Within rev-vdW-DF2, atomic I adsorbed on Ru/Si-terminated CsCl-type RuSi(110) precovered with 6.2 CO per nm² (supercell area of 0.97 nm²) is found to have a smallest bond length between I of the adsorbate and Ru of the surface of 2.87 Å and a smallest bond length between I of the adsorbate and Si of the surface of 3.00 Å.